DFT results

* polar orthorhombic hafnium dioxide in Pca2_1, C at the O position paired with Ti at the Hf position, q = +2, 3-coordinate O site, point group C1: HSE06 at r2SCAN's lattice mean distance from C to 2 O neighbours (for the defect's C) 1.449 Å